Calculated properties

baddeleyite-type HfO2, S-Ta pair (S_O–Ta_Hf), charge -1, spin 1, on the O site with 3 Hf at a mean 2.08 Å, about C1 symmetry, nucleus: S with 1 Ta at 2.33 Å, 3 Hf at 2.37 to 3.07 Å and 1 O at 2.68 Å, part of the defect, 2.33 Å from the atom with the most spin / PBEsol on HSE06 geometries / e²Qq/h of ³³S -7.17 MHz / Voronoi spin population of the atom 0.065 electrons
C in Fd-3m, N on C's site next to S on C's site, charge 0, spin 1/2, about Cs symmetry, nucleus: S with 3 C at 1.67 to 1.77 Å, part of the defect and with the most spin / DD-PBE0 on HSE06 geometries (remark: this charge is never the stable one) / e²Qq/h of ³³S 33.4 MHz / Voronoi spin population of the atom 0.262 electrons
Si, N-S pair (N_Si–S_Si), charge 0, spin 1/2, about C3v symmetry, nucleus: S with 3 Si at 2.31 Å, part of the defect, 2.31 Å from the atom with the most spin / PBEsol on HSE06 geometries (remark: the cell is far too small for this state; sensitive to the k-mesh) / e²Qq/h of ³³S 23.7 MHz / Voronoi spin population of the atom 0.027 electrons
monoclinic Ga2O3, N-S pair (N_O–S_O), charge 0, spin 1/2, on the O site with 3 Ga at a mean 1.91 Å and the O site with 3 Ga at a mean 1.87 Å, about C1 symmetry, nucleus: S with 3 Ga at 2.19 to 2.28 Å, part of the defect, 3.21 Å from the atom with the most spin / PBEsol on HSE06 geometries (remark: this charge is never the stable one; the sign means little, as η is near 1) / e²Qq/h of ³³S 7.23 MHz
alpha-quartz O2Si in P3_221, S-Na pair (S_O–Na_i), charge 0, spin 1/2, about C1 symmetry, nucleus: S with 2 Si at 2.06 to 2.24 Å and 1 Na at 2.69 Å, part of the defect, 2.24 Å from the atom with the most spin / DD-PBE0 on HSE06 geometries / e²Qq/h of ³³S -19.6 MHz / Voronoi spin population of the atom 0.025 electrons
Ge, S-Si pair (S_Ge–Si_Ge), at the measured lattice, charge +1, spin 1/2, about Cs symmetry, nucleus: S with 1 Si at 2.26 Å and 2 Ge at 2.45 Å, part of the defect, 2.97 Å from the atom with the most spin / DD-PBE0 on HSE06 geometries / e²Qq/h of ³³S 18.7 MHz / Voronoi spin population of the atom 0.098 electrons
OZn, N-S pair (N_O–S_O), charge +2, spin 1/2, about C1 symmetry, nucleus: S with 1 N at 1.67 Å and 3 Zn at 2.33 to 2.38 Å, part of the defect, 1.67 Å from the atom with the most spin / r²SCAN on HSE06 geometries / e²Qq/h of ³³S 29.1 MHz / Voronoi spin population of the atom 0.311 electrons